DFT results

compound & case & theory & remark & result \\
\hline
F-covered Mo(110) (0.9 F atoms per nm² on the terrace) & etch step *MoOF3 + *F → MoOF4(g) (the Mo is an adatom, and takes F from the terrace), 1.12 nm² supercell & r2SCAN+rVV10 & not checked against measurements; a lower path may exist; other bonds change too & activation energy 0.77 eV; reverse activation energy from the adsorbed products 0.84 eV; largest cumulative energy rise from any state to a later one on the reaction and desorption pathway 4.80 eV \\
slab of Si(111) whose top-layer atoms are each capped with one H & etch step (*Si)Si(OH)3 → *Si(OH) + Si(OH)2(g) (Si(OH)2 leaving), cell area 1.15 nm² & HSE06-D3(BJ)//r2SCAN+rVV10 with a CCSD(T) cluster correction & r2SCAN+rVV10 missed its lab check on barriers; a lower path may exist; the products lie above the transition state; the saddle covers only part of the step & activation energy 2.03 eV; max(E_later − E_earlier) over all pairs of states on the reaction pathway, desorption included 2.21 eV \\
methylated amorphous SiO2 as a model for SiOCH, with 2.8 Si–CH3 nm⁻² and 1.4 OH nm⁻² & reaction O-H* + AlH3(NMe3) → O-AlH2(NMe3)* + H2 (AlH3(NMe3) = trihydrido(trimethylamine)aluminium), surface cell area 1.45 nm² & HSE06-D3(BJ)//r2SCAN+rVV10 & r2SCAN+rVV10 missed its lab check on barriers; one patch of a glass that a learned potential made; the slab may have a lower form & activation barrier from the adsorbed state 0.56 eV; ΔE_TS (vs. separated reactants) -0.31 eV \\
amorphous Nb2O5 & reaction Nb-O + H2O → Nb-OH + H-O of one molecule with one Nb-O bond, at one 2.05 Å bond picked as typical, with the attacked Nb bonded to 7 O, and the leaving O to 2 Nb at an angle of 110° to the bond & r2SCAN on r2SCAN+rVV10 geometries & barely checked against measurements; a learned potential made the glass; other bonds change too; probably about 0.2 eV too low, to judge by coupled cluster on molecules; the search is unsure in glasses with a metal; includes the molecule's move from another atom, where it may react more easily; the attacked bond doesn't fully break & energy barrier relative to the most stable pre-reaction complex at the bond 1.56 eV \\
TiN (100), bare & reaction BuNH2 → C4H10N* + H* (by N-H scission, with the H going to the surface's N; BuNH2 = butylamine), surface cell area 1.16 nm² & rev-vdW-DF2//r2SCAN+rVV10 & r2SCAN+rVV10 missed its lab check on barriers & activation barrier from the adsorbed state 1.06 eV; ΔE_TS (vs. separated reactants) -0.12 eV \\
hydroxylated beta-Ga2O3 (010) surface with 5.8 terminal and 5.8 bridging OH groups per square nanometre & reaction O-H* + SnCl4 → O-SnCl3* + HCl (first ligand exchange), 1.37 nm² supercell & rev-vdW-DF2//r2SCAN+rVV10 & r2SCAN+rVV10 missed its lab check on barriers; the saddle covers only part of the step & activation energy from the adsorbed state 1.24 eV; relative energy of the transition state (zero = separated reactants) -0.25 eV; reverse activation energy from the adsorbed products 0.11 eV; max(E_j − E_i) over all states i and later states j of the reaction path, including the desorbed state 1.24 eV \\
a-TiO2 slab with 4.1 surface OH per nm² & reaction O-H* + MoO2Cl2 → O-MoOCl2(OH)*, surface cell area 1.46 nm² & HSE06-D3(BJ)//r2SCAN+rVV10 & r2SCAN+rVV10 missed its lab check on barriers; a lower path may exist; one patch of a glass that a learned potential made & activation barrier from the adsorbed state 1.40 eV; ΔE_TS (vs. separated reactants) -0.02 eV \\
(0001) surface of LaF3 & ligand transfer F* + AlCl(CH3)2 → CH3* + AlFCl(CH3), which hands CH3 to a top La atom (originally bonded to 9 F), 1.33 nm² supercell & HSE06-D3(BJ)//r2SCAN+rVV10 & r2SCAN+rVV10 missed its lab check on barriers; a higher saddle may lie on the way; a lower path may exist & activation energy from the adsorbed state 2.25 eV; apparent activation barrier relative to the separated reactants 0.24 eV; reverse activation barrier relative to an intermediate 0.29 eV; largest cumulative energy rise from any state to a later one on the reaction and desorption pathway 3.03 eV \\